Computed values

GaN(0001) with co-adsorbed H on surrounding sites, reaction In(CH3)3(g) + NH2* → NH(In(CH3)2)* + CH4(g) (exchange with a surface group; the two bonds swap partners) at a surface Ga atom, 0.75 ML H coverage, H on an adjacent Ga, 1.05 nm² surface cell by ωB97M-V//r²SCAN+rVV10 (remark: not checked against measurements; a higher saddle may lie on the way; the saddle covers only a later part of the step; the saddle covers only part of the step; the surface rearranged as it relaxed) -> activation energy of the reverse reaction starting from an intermediate 0.77 eV
hydroxylated hexagonal La2O3(0001) with a surface OH concentration of 10.0 × 10¹⁴ cm⁻², reaction OH* + phenol → OPh* + H2O (surface group's replacement), surface cell area 1.20 nm² by HSE06-D3(BJ)//r²SCAN+rVV10 (remark: not checked against measurements; a barrierless path may exist; a higher saddle may lie on the way; the product isn't quite the equation's; the saddle covers only a later part of the step; the saddle covers only part of the step) -> reverse barrier from the adsorbed products 0.11 eV
InN(0001)-(2×2):H with N adatoms, reaction Mg(C5H5)2(g) + H* → MgC5H5* + C5H6(g) (exchange with a surface group; the molecule's C atom bonds to the surface group's H atom, and the rest of the molecule stays on the surface) at a surface N adatom, surface cell area 1.30 nm² by r²SCAN+rVV10 (remark: not checked against measurements; a barrierless path may exist; a higher saddle may lie on the way; the saddle covers only a later part of the step; the saddle covers only part of the step) -> reverse barrier from the adsorbed products 0.31 eV
near-interface V_O at Si(001)/SiO2, interface model 3, 5.7 Å into the amorphous SiO2 from interface 1, total charge 0, reaction: Si-Si + NH3 → Si-NH2 + H-Si by r²SCAN+rVV10 (remark: one path at one site in one model; an end point may not be fully relaxed; may include a change elsewhere in the stack; more than one step, with one saddle converged; not checked against measurements) -> energy of the transition state relative to the final state 2.20 eV